Compound  System  Theory  Remark  Migration barrier at -2% biaxial strain in the (001) plane [eV]
ferroelectric orthorhombic hafnium dioxide  S<sub>i</sub> migration, path: the lowest for long-range travel along one line, charge -2  r2SCAN meta-GGA  a rival form or path lies close; it may have changed its form; not checked against measurements  0.751